Simulation summary

We ran PBE on ordered PtGe0.5Si0.5 (010) (Pmc2_1) (18.2 Å thick) and found that its work function Φ is 4.61 eV.

We ran PBEsol on CoMnP (010) (Pnma) (3.4 Å thick) and found that its work function Φ is 4.61 eV.